Q: What does PBEsol on r2SCAN geometries give for Al on Mo's site in amorphous MoN (mean over sites) (remark: not checked against measurements; a learned potential made the glass; sites were chosen for an easy hop of the host's atom)?
A: The vacancy-mediated migration barrier into an adjacent Mo vacancy is 0.75 eV.

Q: What does RPBE on r2SCAN geometries give for Rh on Mo's site in amorphous MoN (mean over sites) (remark: not checked against measurements; a learned potential made the glass; sites were chosen for an easy hop of the host's atom)?
A: The vacancy-mediated migration barrier into an adjacent Mo vacancy is 0.78 eV.

Q: What does RPBE on r2SCAN geometries give for Si on Mo's site in amorphous MoN (mean over sites) (remark: not checked against measurements; a learned potential made the glass; some hops don't start from their lowest state; sites were chosen for an easy hop of the host's atom)?
A: The vacancy-mediated migration barrier into an adjacent Mo vacancy is 0.88 eV.

Q: What does RPBE on r2SCAN geometries give for Ti on Mo's site in amorphous MoN (mean over sites) (remark: not checked against measurements; a learned potential made the glass; sites were chosen for an easy hop of the host's atom)?
A: The vacancy-mediated migration barrier into an adjacent Mo vacancy is 0.99 eV.